DFT results

- orthorhombic BaSbO2Cl [Cmcm], K incorporated on the Ba sublattice: r2SCAN with HSE06 band edges (remark: further charges may be stable) acceptor ionization energy (0/-) 0.86 eV, (0/-) level's depth below the conduction band minimum 3.12 eV
- KNaSmTaO5 [P4/nmm], Er on Na's site: r2SCAN with HSE06 band edges (remark: further charges may be stable; 4f levels left out) (2+/+) level relative to the valence band maximum 4.14 eV, (2+/+) level's depth below the conduction band minimum 0.94 eV, (+/0) level relative to the valence band maximum 4.47 eV, donor ionization energy (+/0) 0.60 eV
- monoclinic Al2GaN3 [Cc], N-on-Ga antisite: HSE06 hybrid DFT (-/2-) level relative to the valence band maximum 3.98 eV, (-/2-) level's depth below the conduction band minimum 0.58 eV
- tetragonal Zn2YLaAs2O2 [P4mm], As-site vacancy, site 1a: 0 0 0.46: r2SCAN with HSE06 band edges (+/0) level relative to the valence band maximum 1.10 eV, donor ionization energy (+/0) 0.47 eV, acceptor ionization energy (0/-) 1.17 eV, (0/-) level's depth below the conduction band minimum 0.40 eV, (-/2-) level relative to the valence band maximum 1.21 eV, (-/2-) level's depth below the conduction band minimum 0.36 eV